Calculated properties

Within HSE06 on r²SCAN geometries, an In atom (neighbours O at 2.10, 2.14, 2.19 and 2.37 Å; nearest metal In at 3.06 Å; 2.04 Å from the defect) with the most spin in its sphere at an O vacancy (charge +1; the missing O was bonded to 3 In; nearest metals In at 2.0 Å, In at 2.3 Å, In at 2.4 Å, Ga at 3.3 Å and Ga at 3.7 Å) in amorphous InGaZnO4 of low density (4.75 g/cm³) (remark: a learned potential made the glass; this form is never the stable one in HSE06) is found to have a s-projected atomic spin population (PAW sphere) of 0.144 electrons, a p component of the local spin magnetization in the PAW sphere of 0.058 electrons and a spin-up minus spin-down d occupation in the atom's PAW sphere of 0.008 electrons.